First-principles data

Within r²SCAN+rVV10 with HSE06 band edges, a vanadium substitutional on Mg in Ag2MgSiTe4 [I-42m] (remark: further charges may be stable) is found to have an emission linewidth at 300 K for electron capture by the +1 charge state of 0.27 eV.
Li on Sr's site in SrSnV2O8 [C2/c] was studied in r²SCAN with HSE06 band edges (remark: further charges may be stable), where its emission linewidth at 300 K for electron capture by the 0 charge state equals 0.64 eV.
Within r²SCAN with HSE06 band edges, a Li substitutional on Be in SrBe2N2 [I4/mcm] (remark: further charges may be stable) is found to have an emission linewidth at 300 K for electron capture by the 0 charge state of 0.52 eV.
Within r²SCAN with HSE06 band edges, a Zr substitutional on Sc in Sc(TeO3)F [Pnna] (direct coordinates 0.25 0 0.18, Wyckoff symbol 4c) is found to have a full width at half maximum of the emission band at 300 K for hole capture at charge 0 of 0.85 eV.